First-principles data

Na_{i} in rhombohedral In3GaO6 in R-3 was studied in a hydrogen-like model (on r2SCAN's band mass) (remark: a hydrogen-like estimate), where its donor energy level below the bottom of the conduction band equals 0.02 eV and its trap depth of the deepest defect level, relative to the nearest band edge equals 0.02 eV. Within r2SCAN+rVV10, a (210)-oriented surface of orthorhombic CdBeS2 in Pna21 is found to have a surface energy σ of 0.64 J m-2. cubic Sr3Cu20Sb11 in F-43m was studied in r2SCAN, where its calculated band gap E_g equals 0.00 eV. Within r2SCAN, hexagonal NiAuIn in P63/mmc is found to have a V/N of 16.0 A^3/atom.